{"formula": "orthorhombic ZnTa2Ti2 (010)", "sg": "Fmmm", "case": "6.5 Å film", "xc": "r2SCAN", "average nearest-neighbour interatomic distance [Å]": 2.735, "film thickness measured between the outermost atomic centers [Å]": 4.330, "separation of the closest pair of atoms [Å]": 2.549}
{"formula": "Sc2SnO2", "sg": "I4/mmm", "xc": "r2SCAN", "cell volume per atom [Å^3/atom]": 17.1}
{"formula": "In3B2As4Sb", "sg": "P1", "case": "Ge substituting for As (site 2 of 4), 1 in 16", "xc": "PET-OMat-S (machine-learned potential)", "energy of substitution [eV]": 0.89}
{"formula": "trigonal CoRu2 (0001)", "sg": "P-3m1", "case": "6.3 Å film", "xc": "PBEsol", "surface energy per unit area [J/m^2]": 2.67}
{"formula": "tetragonal SrB2C2 (100)", "sg": "P4/mbm", "case": "10.8 Å film", "xc": "PBEsol", "VBM depth below vacuum [eV]": 4.24}
{"formula": "hexagonal Al2Pt3Mg3", "sg": "P6_3/mcm", "xc": "PBEsol", "DOS within ~0.4 eV of EF [states/eV per atom]": 0.371}
{"formula": "rhombohedral FeBiO3", "case": "Ta_Bi defect, 1 in 8", "xc": "PBEsol", "calculated widest DOS gap near the Fermi level EF [eV]": 0.804, "calculated energy gap between occupied and unoccupied states [eV]": 0.000}
{"formula": "Rh3NiZn4", "sg": "P4/mmm", "case": "Ag substituting for Rh (8-fold site), 1 in 12", "xc": "r²SCAN+SOC", "remark": "doubtful", "DOS within ~0.4 eV of EF [states/eV per atom]": 0.482}
{"formula": "ZrSSe", "sg": "Pnma", "xc": "MACE-MPA-0 (machine-learned potential)", "cell volume per atom [Å^3/atom]": 19.0}
{"formula": "tetragonal ordered Cd0.75Hg0.25Te", "sg": "I-42m", "case": "Al_Cd defect (site 2 of 2), 1 in 15", "xc": "HSE06", "remark": "doubtful", "energy of substitution [eV]": 0.80}
{"formula": "monoclinic ordered PtS0.5SeTe0.5", "sg": "P2_1", "case": "atomically thin sheet, 2 layers", "xc": "r²SCAN+rVV10", "remark": "doubtful", "electron affinity (EA) [eV]": 4.55}
{"formula": "monoclinic Pd8NbTi2", "sg": "C2/m", "xc": "PBEsol", "ΔEf [eV atom⁻¹]": -0.56}
{"formula": "tetragonal Ir2CaSi", "sg": "I4_1/amd", "case": "V_Ca[0] defect, 32-atom cell", "xc": "r2SCAN", "DOS within ~0.4 eV of EF [states/eV per atom]": 0.434}
{"formula": "monoclinic ordered SnSi0.5Ge0.5O3", "sg": "C2/m", "xc": "HSE06+D3(BJ)", "remark": "doubtful: it includes the strain energy of another functional's geometry", "enthalpy of mixing ΔH_mix from the Cmcm end members SnGeO3 and SnSiO3 [meV per atom]": 12.51}
{"formula": "monoclinic Al2SrBa2As4 (010)", "sg": "C2/m", "case": "6.2 Å film", "xc": "r²SCAN+D3(BJ)", "remark": "doubtful: it includes the strain energy of another functional's geometry", "surface energy per unit area [J/m^2]": 1.03}
{"formula": "rhombohedral Ag2CaLi2As2 (10-11)", "sg": "R-3m", "case": "3.7 Å film", "xc": "PBEsol", "WF [eV]": 3.59}